First-principles data

formula & space group & system & functional & remark & result \\
\hline
amorphous-phase InGaZnO$_{4}$ & - & O atom (bonded to 2 In and 1 Ga; 2.79 Å from the defect) at an O vacancy holding one H (charge +1; as H on metal; the missing O was bonded to 1 In, 1 Ga and 1 Zn; nearest metals In at 1.9 Å, Ga at 2.3 Å, Zn at 2.4 Å, In at 2.8 Å and In at 3.4 Å) & HSE06 on r2SCAN geometries & such values missed their lab check; a learned potential made the glass & C_Q(¹⁷O) 3.19 MHz \\
LaSi2 & I41/amd & interstitial La & r2SCAN + defect scattering theory & not checked against measurements; less reliable, as a host atom has left its site & average residual resistivity per at.% over crystal directions, dilute limit 44.3 μΩ cm per at.%; dilute-limit defect resistivity per at.% for current along a 42.7 μΩ cm per at.%; c-axis residual resistivity per atomic percent in the dilute limit 47.4 μΩ cm per at.% \\
H-terminated GaN(000$\bar{1}$) & - & reaction Al(CH3)3(g) + H* → Al(CH3)2* + CH4(g) (exchange with a surface group; the molecule's C atom bonds to the surface group's H atom, and the rest of the molecule stays on the surface) at a surface N atom, H-covered to 0.75 monolayer, 1.05 nm² periodic surface cell & r2SCAN+rVV10 & - & R(C-H) in the transition-state geometry, new bond 1.28 Å; TS bond length of the Al–C bond that is cleaved 2.29 Å; TS bond length of the N–H bond that is cleaved 1.52 Å; lower-bound estimate of the transition structure's imaginary frequency 943 cm^-1 \\
bare monoclinic ZrO2(-111) & - & reaction Zr* + 2 AlCl3(g) → [2 Al in Zr's place, with 2 Cl adsorbed]* + ZrCl4(g) at a top Zr atom (originally bonded to 6 O), 1.33 nm² cell & r2SCAN+rVV10 & not checked against measurements & energy of reaction for the conversion -3.34 eV \\
TiSi2 & Fddd & F migration by the interstitial mechanism, with a the shortest axis and c the longest & r2SCAN+rVV10 on rescaled r2SCAN geometries & not checked against measurements; by separate channels that join only at a higher energy & diffusion barrier in the (010) plane without zero-point correction 0.33 eV; migration energy E$_{m}$ within the (010) plane including r2SCAN ZPE 0.33 eV \\
α-cristobalite SiO$_{2}$(101) surface with 4.9 single silanol groups per nm² & - & F atom (in C2F3O2; bonded to C; one of 3 alike) of the adsorbed product of the step OH* + CF3COOH → O2CCF3* + H2O, at a coverage of 0.61/nm² & HSE06 ΔSCF on r2SCAN+rVV10 geometries & not checked against measurements; the product may have lower forms & F 1s CLS vs. C-bonded F in gas-phase CF$_{3}$COOH -0.48 eV \\
gas-phase dissociation TaCl4(OtBu) → TaCl4 + OtBu & - & - & r2SCAN-D4//ωB97X-D3(BJ) & not checked against measurements & 0 K bond dissociation energy 4.23 eV \\
reaction HCl* + O* → OH* + Cl* on Si-terminated MnP-type RhSi(011) (axes b < a < c) & - & - & rev-vdW-DF2 & this method missed its lab check & ΔE‡ from the separately adsorbed reactants 0.04 eV \\